Simulation summary

r2SCAN+rVV10 gives H2 adsorbed on a full inhibitor layer of acetic acid (bound by AcOH + OH* → C2H3O2* + H2O; 0.7 per nm²) on SiOCH model surface of methylated a-SiO2 (2.8 Si-CH3/nm², 1.4 OH/nm²) (surface cell area 1.45 nm²) (remark: this method missed its lab check on layers' densities and losses; one patch of a glass that a learned potential made; the slab may have a lower form) a molecular adsorption energy (negative if bound) of -0.07 eV.